First-principles data

With transition-state theory on rev-vdW-DF2//r²SCAN+rVV10 (no better than guessing on published processes), we obtain for the initial uptake of HfCl4 after the inhibitor aniline (100 Pa; a full layer wherever it stays) on Cu2O(100) representing native copper oxide (bridging OH density 5.6 nm⁻²) versus a-SiO2 (OH density 4.1 nm⁻²) (precursor at 10 Pa) (remark: this method missed its lab check on sticking probabilities; first steps on ideal surfaces, not a film's selectivity; one patch of a glass that a learned potential made; the limits are for a further step that takes 1 s or no time; the slab has a lower form; this approach missed its lab check on selectivity) a lower limit of log10(uptake rate on oxidized Cu / uptake rate on SiO2) at 150 °C of -23.4, a lower limit of log10(uptake rate on oxidized Cu / uptake rate on SiO2) at 250 °C of -19.3, a lower limit of log10(uptake rate on oxidized Cu / uptake rate on SiO2) at 350 °C of -16.2, an upper bound on log10(rox-Cu/r_SiO2) at 150 °C of -20.4, an upper bound on log10(rox-Cu/r_SiO2) at 250 °C of -16.8 and an upper bound on log10(rox-Cu/r_SiO2) at 350 °C of -14.1.